- Ti3Co2Cu3 [P-62m], (10-10) surface, 16.8 Å film: r2SCAN meta-GGA calculated band gap 0.0 eV
- Hf2TiCrN4 [I-4m2], (100) surface, 8.8 Å film: HSE03 calculated band gap 0.0 eV
- ordered In0.5Al0.5P0.5Sb0.5 (11-20) [#160], 6.3 Å slab: DFT-LDA calculated band gap 0.3 eV
- NpSeO5 [#11], free-standing 2D crystal, 2L: EV93 (remark: doubtful: the result may owe much to the strain of another method's geometry) calculated band gap 0.3 eV
- ThIrSi3 (100) [#107], 8.5 Å slab: HSEsol calculated band gap 0.0 eV; vs measured: bulk ThIrSi3 (tI10, I4mm): band gap = 0 eV (a metal, no gap)
- Ba3Se2Po (10-10) [#164], 12.3 Å slab: HISS+SOC calculated band gap 1.8 eV
- HfTaGe [#129]: OFR2 calculated band gap 0.0 eV
- NbAu2 [P6/mmm], (10-10) surface, 16.0 Å film: HSE06 hybrid DFT calculated band gap 0.0 eV